First-principles data

[LDA] Cd3Se2S in Cmc2_1 (remark: doubtful: it includes the strain energy of another functional's geometry): mixing enthalpy with respect to P63mc CdS and P63mc CdSe = 1.574 meV/atom